| compound | space group | case | theory | remark | result |
|---|---|---|---|---|---|
| SrCu2O3 | Cmmm | Co substituting for Cu, 25% Co | r2SCAN | doubtful: the cells may be in different spin or electronic states, so their differences needn't come from the stated change | density of states N(E) averaged over approximately E_F ± 0.4 eV 0.102 states/eV per atom; electron spin polarization in an energy window around E_F 39.71 %; net magnetic moment of the simulation cell (spin only) 2 μB; maximum site-projected spin moment 2.310 μB |
| TaNbN | P-3m1 | point defect Zr_{Nb}, site fraction 1/8 | r²SCAN+SOC | - | density of states N(E) averaged over approximately E_F ± 0.4 eV 0.424 states/eV per atom |
| Co2Ga2Ge | P-3m1 | point defect Tl_{Ga}, site fraction 1/12 | r²SCAN+rVV10+SOC | - | density of states N(E) averaged over approximately E_F ± 0.4 eV 0.633 states/eV per atom |
| V3WAl2C2 | P3m1 | neutral vanadium on the Al site (next to 6 Al, 3 V and 3 W), 32-atom supercell | r2SCAN | - | density of states N(E) averaged over approximately E_F ± 0.4 eV 0.557 states/eV per atom |
| Y2ScNiZn2 | P2/m | - | v2-sregTM | - | density of states N(E) averaged over approximately E_F ± 0.4 eV 0.737 states/eV per atom |
| Ge2Si5C5Sn2 | R3m | point defect V_{Ge}[0] (site 1 of 2), 42-atom supercell | HSE06 | - | density of states N(E) averaged over approximately E_F ± 0.4 eV 0.095 states/eV per atom |
| Sr9Al8SnSi18 | P1 | middle impurity pair | HSE06 | - | density of states N(E) averaged over approximately E_F ± 0.4 eV 0.154 states/eV per atom |
| Ni7As2Te | I4/mmm | point defect Zn_{Ni} (12-fold site), x_Zn = 7.14% | HSE06 | - | density of states N(E) averaged over approximately E_F ± 0.4 eV 0.451 states/eV per atom |
| Ti5Ta3C4 | R3m | point defect Sc_{Ti} (site 1 of 3), site fraction 1/20 | HSE06 | - | density of states N(E) averaged over approximately E_F ± 0.4 eV 0.410 states/eV per atom |
| Sc8Ta | I4/mmm | - | r2SCAN | - | density of states N(E) averaged over approximately E_F ± 0.4 eV 1.406 states/eV per atom |
| TaVPd10 | C2/m | - | PBEsol | - | density of states N(E) averaged over approximately E_F ± 0.4 eV 0.806 states/eV per atom; electron spin polarization in an energy window around E_F 17.78 %; maximum site-projected spin moment 0.884 μB; VPd5–TaPd5 mixing energy (Cmmm endmembers as reference) -0.170 meV/atom |
| Cu3Au-type Pt3In | - | point defect Ga_{Pt}, site fraction 1/24 | r2SCAN | - | density of states N(E) averaged over approximately E_F ± 0.4 eV 0.530 states/eV per atom |
| Y2Ni4AlSi3 | P-4m2 | - | r²SCAN+SOC | - | density of states N(E) averaged over approximately E_F ± 0.4 eV 0.563 states/eV per atom |
| ScHfRhZn | P4mm | point defect Li_{Zn}, site fraction 1/8 | r2SCAN | - | density of states N(E) averaged over approximately E_F ± 0.4 eV 0.651 states/eV per atom |
| Co3Si | P6_3/mmc | point defect Hf_{Co}, site fraction 1/18 | r²SCAN-L | - | density of states N(E) averaged over approximately E_F ± 0.4 eV 1.185 states/eV per atom |
| D024 TiPt3 | P6_3/mmc | point defect Au_{Pt} (site 1 of 2), x_Au = 8.33% | HSE06 | - | density of states N(E) averaged over approximately E_F ± 0.4 eV 0.311 states/eV per atom |
| A15 Cr3Pt | Pm-3n | Sn substituting for Pt, 12.5% Sn | HSE06 | - | density of states N(E) averaged over approximately E_F ± 0.4 eV 0.813 states/eV per atom |
| ZrNb2Al | P4/mmm | - | HSE06 | - | density of states N(E) averaged over approximately E_F ± 0.4 eV 0.726 states/eV per atom |
| CaCo2SiGe | I4mm | - | mBEEF | - | density of states N(E) averaged over approximately E_F ± 0.4 eV 0.396 states/eV per atom |
| Sr2Pd4InAs3 | C222 | Co substituting for Pd (site 1 of 3), 1 in 12 | PBEsol | - | density of states N(E) averaged over approximately E_F ± 0.4 eV 0.556 states/eV per atom; electron spin polarization in an energy window around E_F -5.17 %; net magnetic moment of the simulation cell (spin only) 1.075 μB; maximum site-projected spin moment 0.944 μB |
| Ba2Mg2Ga | P-1 | point defect Al_{Ga}, site fraction 1/6 | HSE06 | - | density of states N(E) averaged over approximately E_F ± 0.4 eV 0.547 states/eV per atom |
| AgCu2 | C2/m | point defect V_{Cu}[0] (site 2 of 3), 36-atom supercell | HSE06 | - | density of states N(E) averaged over approximately E_F ± 0.4 eV 0.239 states/eV per atom |
| V4AuCuC2 | P-6m2 | - | PBEsol | - | density of states N(E) averaged over approximately E_F ± 0.4 eV 0.658 states/eV per atom |
| Mg14GaSn | Amm2 | - | LDA | - | density of states N(E) averaged over approximately E_F ± 0.4 eV 0.337 states/eV per atom |